Calculated properties

- TiF$_{4}$/Al(C$_{2}$H$_{5}$)$_{3}$ thermal ALD process for TiAl on Al-terminated γ-TiAl(110), doses: 10 Pa for 2 s then 100 Pa for 10 s, with 5 s purges: a mean-field microkinetic model on r²SCAN+rVV10//rev-vdW-DF2 (worse than guessing on published processes) (remark: this model missed its lab check; saturation is unsure, as dense layers rebuild the surface; the slab's lower magnetic state isn't used; self-limited growth, off the film's composition, with solid TiC favoured) net GPC (Al, 300 °C) 1.1 atoms/nm², net GPC (Ti, 300 °C) 0.53 atoms/nm²
- thermal ALD of RuAl on Al-terminated RuAl(100) using Ru(CO)5, AlCl3 and H2 in sequence, doses: 10 Pa for 2 s then 100 Pa for 10 s then 100 Pa for 10 s, with 5 s purges: a mean-field microkinetic model on optB88-vdW//rev-vdW-DF2 (worse than guessing on published processes) (remark: this model missed its lab check; growth from the precursor alone may be false; the model has no sink for the precursor's carbon, so any that stays limits growth; no growth of RuAl, with solid Al2O3 favoured; that may be false, as this functional puts deposition too far uphill) net GPC (Al, 300 °C) 0.00 atoms/nm², net GPC (Ru, 300 °C) 0.00 atoms/nm²
- thermal ALD of Al3Ti on Al-terminated Al3Ti(110) from TiF4, then Al(C2H5)3, doses: 10 Pa for 2 s then 100 Pa for 10 s, with 5 s purges: a mean-field microkinetic model on rev-vdW-DF2 (worse than guessing on published processes) (remark: this model missed its lab check; saturation is unsure, as dense layers rebuild the surface; self-limited growth, with solid TiC favoured) net GPC (Al, 100 °C) 1.5 atoms/nm², net GPC (Ti, 100 °C) 0.68 atoms/nm²
- thermal ALD of CoAl on Al/Co-terminated CoAl(110) from Co(iPr-dad)2, then AlCl3, then H2, doses: 10 Pa for 2 s then 100 Pa for 10 s then 100 Pa for 10 s, with 5 s purges, iPr-dad: 1,4-diisopropyl-1,4-diazabutadiene: a mean-field microkinetic model on r²SCAN+rVV10//rev-vdW-DF2 (worse than guessing on published processes) (remark: this model missed its lab check; the model has no sink for the precursor's carbon, so any that stays limits growth; the slab's lower magnetic state isn't used; no growth of CoAl, with solid AlN favoured; that may be false, as this functional puts deposition too far uphill) net GPC (Al, 100 °C) 0.00 atoms/nm², net GPC (Co, 100 °C) 0.00 atoms/nm², net GPC (Al, 200 °C) 0.00 atoms/nm², net GPC (Co, 200 °C) 0.00 atoms/nm²
- thermal ALD of Al3Ta on Al-terminated Al3Ta(110) from Ta((CH3)3CN)(N(CH3)2)3, then Al(N(CH3)2)3, then H2, doses: 10 Pa for 2 s then 100 Pa for 10 s then 100 Pa for 10 s, with 5 s purges: a mean-field microkinetic model on rev-vdW-DF2 (worse than guessing on published processes) (remark: this model missed its lab check; growth from the precursor alone may be false; the model has no sink for the precursor's carbon, so any that stays limits growth; saturation is unsure, as dense layers rebuild the surface; the cycles deposit an excess of the co-reactant's metal, with solid C favoured) net GPC (Al, 400 °C) 1.4 atoms/nm², net GPC (Ta, 400 °C) 0.018 atoms/nm²
- thermal ALD of Al3Sc on Al/Sc-terminated Al3Sc(111) from ScCp2Cl, then Al(CH3)3, doses: 10 Pa for 2 s then 100 Pa for 10 s, with 5 s purges: a mean-field microkinetic model on optB88-vdW//rev-vdW-DF2 (worse than guessing on published processes) (remark: this model missed its lab check; the model has no sink for the precursor's carbon, so any that stays limits growth; no growth of Al3Sc, with solid C favoured; that may be false, as this functional puts deposition too far uphill) net GPC (Al, 100 °C) 0.00 atoms/nm², net GPC (Sc, 100 °C) 0.00 atoms/nm², net GPC (Al, 200 °C) 0.00 atoms/nm², net GPC (Sc, 200 °C) 0.00 atoms/nm²
- thermal ALD of NiAl on Al/Ni-terminated NiAl(110) from Ni(EtCp)2, then AlCl3, then H2, doses: 10 Pa for 2 s then 100 Pa for 10 s then 100 Pa for 10 s, with 5 s purges: a mean-field microkinetic model on optB88-vdW//rev-vdW-DF2 (worse than guessing on published processes) (remark: this model missed its lab check; growth from the precursor alone may be false; the model has no sink for the precursor's carbon, so any that stays limits growth; unlimited, CVD-like growth from an endless supply of gas, off the film's composition, with solid C favoured; the precursor alone deposits more if its residues can form a compound) net GPC (Al, 400 °C) 2.7 atoms/nm², net GPC (Ni, 400 °C) 47 atoms/nm²
- RhH(PF$_{3}$)$_{4}$/purge/Al(N(CH$_{3}$)$_{2}$)3/purge/H$_{2}$/purge sequence for thermal ALD of RhAl on Al/Rh-terminated RhAl(110), doses: 10 Pa for 2 s then 100 Pa for 10 s then 100 Pa for 10 s, with 5 s purges: a mean-field microkinetic model on r²SCAN+rVV10//rev-vdW-DF2 (worse than guessing on published processes) (remark: this model missed its lab check; growth from the precursor alone may be false; saturation is unsure, as dense layers rebuild the surface; unlimited, CVD-like growth from an endless supply of gas, off the film's composition, with solid Rh2P favoured; not yet steady) net GPC (Al, 200 °C) 0.0060 atoms/nm², net GPC (Rh, 200 °C) 0.16 atoms/nm²
- IrAl thermal ALD on Al/Ir-terminated IrAl(110) using IrF$_{6}$ followed by AlH$_{3}$(N(CH$_{3}$)$_{3}$), doses: 10 Pa for 2 s then 100 Pa for 10 s, with 5 s purges: a mean-field microkinetic model on RPBE//rev-vdW-DF2 (worse than guessing on published processes) (remark: this model missed its lab check; some by-products' volatility is assumed; saturation is unsure, as dense layers rebuild the surface; the cycles deposit an excess of the co-reactant's metal, off the film's composition, with solid C favoured; the amount may depend on the film's assumed reach; the co-reactant alone keeps depositing its own metal; the outcome rests on a by-product's vapour pressure, which is very unsure) net GPC (Al, 200 °C) 2300 atoms/nm², net GPC (Ir, 200 °C) 1.1 atoms/nm²
- thermal ALD of CuAl2 on Al-terminated θ-CuAl2(001) from [Cu(Me-amd)]2, then AlH(CH3)2, doses: 10 Pa for 2 s then 100 Pa for 10 s, with 5 s purges, Me-amd: N,N'-dimethylacetamidinate: a mean-field microkinetic model on RPBE//rev-vdW-DF2 (worse than guessing on published processes) (remark: this model missed its lab check; growth from the precursor alone may be false; the precursor already loosens a ligand as it lands; the model has no sink for the precursor's carbon, so any that stays limits growth; saturation is unsure, as dense layers rebuild the surface; no growth of CuAl2, with solid AlN favoured; that may be false, as this functional puts deposition too far uphill; the co-reactant alone keeps depositing its own metal; not yet steady) net GPC (Al, 100 °C) 0.36 atoms/nm², net GPC (Cu, 100 °C) 0.050 atoms/nm²